Calculations on Co1 S1 Se1 (space group P213, no. 198) with r²SCAN yield a density of 6.07 g/cm³, an energy above competing phases of 24 meV/atom, a cohesive energy of 3.78 eV/atom and a states at Fermi level of 0.29 per eV per atom.

Calculations on Ga4 Tm1 Zr1 (space group Imm2, no. 44) with r²SCAN yield a density of 8.17 g/cm³, an energy above competing phases of 26 meV/atom and a states at Fermi level of 0.35 per eV per atom.

Calculations on Co9 La1 Si4 (space group I4/mcm, no. 140) with r²SCAN yield a density of 7.49 g/cm³, an energy above competing phases of -15 meV/atom, a cohesive energy of 5.04 eV/atom and a states at Fermi level of 0.39 per eV per atom.

With r²SCAN, we obtain for Ga6 Ge2 S14 Zn1 (space group C2, no. 5) a density of 3.59 g/cm³, an energy above competing phases of 21 meV/atom and a cohesive energy of 3.65 eV/atom.

Calculations on Fe1 Nb1 Sb1 (space group Pnma, no. 62) with r²SCAN yield a density of 8.70 g/cm³, an energy above competing phases of 266 meV/atom, a cohesive energy of 4.54 eV/atom and a states at Fermi level of 0.72 per eV per atom.

Calculations on Li3 O4 Ta1 (space group I-43m, no. 217) with r²SCAN yield a density of 5.95 g/cm³, an energy above competing phases of -25 meV/atom and a cohesive energy of 5.72 eV/atom.

Calculations on O20 Sn3 Ta7 (space group Cc, no. 9) with r²SCAN yield a density of 8.32 g/cm³, an energy above competing phases of 43 meV/atom, a cohesive energy of 6.81 eV/atom and a states at Fermi level of 0.12 per eV per atom.

Experimentally, Ni1 O1 (bunsenite, Fm-3m) has a density of 6.898 g/cm³ (298 K). Calculations on Ni1 O1 (space group P63/mmc, no. 194) with r2SCAN+U yield a density of 6.72 g/cm³ and an energy above competing phases of 79 meV/atom.

With r²SCAN, we obtain for B2 Co5 Mn1 Nb2 (space group P4/mbm, no. 127) a density of 8.44 g/cm³, an energy above competing phases of 33 meV/atom, a cohesive energy of 5.56 eV/atom and a states at Fermi level of 0.41 per eV per atom.

With r²SCAN, we obtain for C3 In2 O9 (space group R32, no. 155) a density of 4.18 g/cm³ and a cohesive energy of 5.31 eV/atom.

Calculations on Ge1 Os5 Ti4 (space group R-3m, no. 166) with r²SCAN yield a density of 13.98 g/cm³, an energy above competing phases of -7 meV/atom, a cohesive energy of 6.99 eV/atom and a states at Fermi level of 0.02 per eV per atom.

Calculations on Fe3 Zn1 (space group Fm-3m, no. 225) with OFR2 yield a density of 8.27 g/cm³ and a states at Fermi level of 0.92 per eV per atom.

Calculations on B2 C2 Hf1 Ta2 (space group P-6m2, no. 187) with PBEsol yield a density of 13.35 g/cm³, an energy above competing phases of 21 meV/atom and a states at Fermi level of 0.15 per eV per atom.

Calculations on Cs1 Ge3 Rh4 (space group P4/mmm, no. 123) with PBEsol yield a density of 7.65 g/cm³, an energy above competing phases of 87 meV/atom and a states at Fermi level of 0.27 per eV per atom.

With r2SCANh, we obtain for Be1 Mg13 P28 Si1 Sn13 (space group P1, no. 1) a density of 3.39 g/cm³ and an energy above competing phases of 14 meV/atom.

Experimentally, PbO (Pbcm) has a density of 9.6 g/cm³ (β, orthorhombic (massicot)). Calculations on beta-PbO (space group Pbcm, no. 57) with vdW-DF3-opt2 yield a density of 9.43 g/cm³ and an energy above competing phases of -190 meV/atom.

Calculations on Al4 Cu1 Fe3 (space group P4/mmm, no. 123) with r²SCAN yield a density of 5.66 g/cm³, an energy above competing phases of 13 meV/atom, a cohesive energy of 4.27 eV/atom and a states at Fermi level of 0.43 per eV per atom.

Calculations on Ge3 Y4 (space group I-43d, no. 220) with r²SCAN yield a density of 5.50 g/cm³, an energy above competing phases of -33 meV/atom, a cohesive energy of 5.03 eV/atom and a states at Fermi level of 0.05 per eV per atom.

With r²SCAN, we obtain for Mn3 Mo1 N4 (space group I-42m, no. 121) a density of 5.36 g/cm³, an energy above competing phases of 16 meV/atom and a cohesive energy of 4.91 eV/atom.

With r²SCAN, we obtain for Cu3AsTe3Se (space group R3m) a density of 5.98 g/cm³, an energy above competing phases of 32 meV/atom, a cohesive energy of 3.06 eV/atom and a states at Fermi level of 0.40 per eV per atom.

Calculations on B2 Mg1 Ru1 (space group Pnma, no. 62) with r²SCAN yield a density of 5.61 g/cm³, an energy above competing phases of 69 meV/atom, a cohesive energy of 5.33 eV/atom and a states at Fermi level of 0.23 per eV per atom.

With r²SCAN, we obtain for Nb3 O4 V1 (space group Pm-3n, no. 223) a density of 6.81 g/cm³, an energy above competing phases of 6 meV/atom, a cohesive energy of 6.64 eV/atom and a states at Fermi level of 0.22 per eV per atom.

In the lab, As2 O5 (P212121) shows a cohesive energy of 4.32 eV per atom. In the lab, As2 O5 (phase not stated) shows a density of 4.32 g/cm³ (described as amorphous powder). Calculations on As2 O5 (space group Pnma, no. 62) with r²SCAN yield a density of 4.55 g/cm³, an energy above competing phases of 372 meV/atom and a cohesive energy of 3.69 eV/atom.

With r²SCAN, we obtain for Ag3 Zn1 (space group P63/mmc, no. 194) a density of 9.81 g/cm³, a cohesive energy of 2.53 eV/atom and a states at Fermi level of 0.239 per eV per atom.